Computed values

Task: estimate the r²SCAN result for Zn$_{2}$SnO$_{4}$ (P$_{4122}$):Si_Sn 12.5%, 1.5×10²¹ cm⁻³ (periodic array of neutral dopants, at the undoped r2SCAN lattice) (remark: not checked against measurements).
Answer: mean lattice strain Δa/a on cell relaxation -0.700 %, (c − c₀)/c₀ expected on cell optimisation -0.762 %, basal-plane strain upon cell relaxation -0.669 %, dopant-induced linear strain normalized to dopant density -4.53 Å^3 and calculated E$_{g}$(strained) − E$_{g}$(unstrained) for the dopant-induced lattice strain alone 0.089 eV

Task: estimate the r²SCAN result for 2H-CdS (P6₃mc) doped with Cl at 6.25% of the S sites (1.2×10²¹ Cl per cm³) (periodic array of neutral dopants, at the undoped r2SCAN+rVV10 lattice) (remark: not checked against measurements).
Answer: mean lattice strain Δa/a on cell relaxation 0.581 %, (c − c₀)/c₀ expected on cell optimisation 0.759 %, basal-plane strain upon cell relaxation 0.492 %, dopant-induced linear strain normalized to dopant density 4.65 Å^3 and calculated E$_{g}$(strained) − E$_{g}$(unstrained) for the dopant-induced lattice strain alone -0.048 eV

Q: What does r²SCAN give for selenium-doped β-Ga$_{2}$O$_{3}$ (C2/m) at a doping level of 6.3×10²⁰ cm⁻³ (1.11% of the oxygen sites) (periodic array of neutral dopants, site beside 3 Ga (1 of them tetrahedral), at the undoped r2SCAN lattice) (remark: not checked against measurements)?
A: The mean lattice strain Δa/a on cell relaxation is 0.326 %, the free-cell lattice strain along a is 0.147 %, the strain along the b axis on full cell relaxation is 0.306 %, the strain along c* (normal to a and b) with the cell relaxed is 0.526 %, the dopant-induced linear strain normalized to dopant density is 5.14 Å^3 and the calculated E$_{g}$(strained) − E$_{g}$(unstrained) for the dopant-induced lattice strain alone is -0.079 eV.

Q: What does r2SCAN+rVV10 give for 2H-MoS2 (P63/mmc) with Sb on 6.25% of the S sites (2.3×10²¹ cm⁻³) (bulk layered crystal, periodic array of neutral dopants, at the undoped r2SCAN+rVV10 lattice) (remark: not checked against measurements)?
A: The mean lattice strain Δa/a on cell relaxation is 0.862 %, the (c − c₀)/c₀ expected on cell optimisation is 1.700 %, the basal-plane strain upon cell relaxation is 0.443 %, the dopant-induced linear strain normalized to dopant density is 3.74 Å^3 and the calculated E$_{g}$(strained) − E$_{g}$(unstrained) for the dopant-induced lattice strain alone is 0.084 eV.

Q: What does r²SCAN give for rhombohedral InGaZnO$_{4}$ (R3m) with V substituting for 11.1% of the Zn (1.4×10²¹ dopants per cm³) (crystal with Ga and Zn in separate layers, periodic array of neutral dopants, at the undoped r2SCAN lattice) (remark: not checked against measurements)?
A: The mean lattice strain Δa/a on cell relaxation is 0.208 %, the (c − c₀)/c₀ expected on cell optimisation is 0.044 %, the basal-plane strain upon cell relaxation is 0.290 %, the dopant-induced linear strain normalized to dopant density is 1.53 Å^3 and the calculated E$_{g}$(strained) − E$_{g}$(unstrained) for the dopant-induced lattice strain alone is -0.020 eV.